First-principles data

compound; space group; case; theory; remark; calculated bandgap [eV]
CaFeO2Cl; #12; -; HSE06; not the ground state; 2.88
CuTiGe; #62; -; r²SCAN; -; 0.00
Mg3RhGa2; #71; (0 1 0)-oriented surface, 8.8 Å thick; HSE06; -; 0.00
YRh2Ga2; #129; (1 0 0)-oriented surface, 6.3 Å thick; BEEF-vdW; -; 0.00
zeta-Ti4N3; -; -; optPBE-vdW; -; 0.00
Cu2Al; #164; -; MS-B86bl; -; 0.00
ZrRh2; #62; (1 0 0)-oriented surface, 11.1 Å thick; r²SCAN; -; 0.00
Rh8Cu; #139; (1 1 0)-oriented surface, 22.6 Å thick; HSE06; -; 0.00
Cs2Rb2OBr2; #139; -; HSE06; -; 2.07
Cs2IrCl4Br2; #139; (1 0 0)-oriented surface, 3.7 Å thick; HSE12; doubtful: the cells may be in different spin or electronic states, so their differences needn't come from the stated change; 1.96
BaSrScBiO6; #146; -; CAM-B3LYP; -; 6.59
FrCuAs; #12; (0 1 0)-oriented surface, 8.3 Å thick; optPBE-vdW; -; 0.00
BaAuIn2Ge; I4mm; -; HSE06; -; 0.00
LaFeSn3; #107; (1 0 0)-oriented surface, 7.0 Å thick; PBEsol+DMFT; -; 0.00
Sr4Li4CuAg3O8; Pm; -; HSE06; -; 3.10
GdO2; #12; (0 1 0)-oriented surface, 5.8 Å thick; HSE06; -; 3.61